Simulation summary

When Al3Fe4 [I4/mmm] is calculated with PET-OMat-S (machine-learned potential), the bulk modulus K is 118 GPa.
When AuK4RbP2 [R-3m] is calculated with HSE06, the ΔHf is -0.4 eV atom⁻¹.